Calculated properties

With ωB97X-D3(BJ), we obtain for gaseous HN3 (name: hydrazoic acid) a q_min (Hirshfeld, one N atom without attached H) of -0.09 e, a highest Hirshfeld charge among N atoms not bonded to H of 0.16 e and a Hirshfeld charge of the NH group of -0.07 e.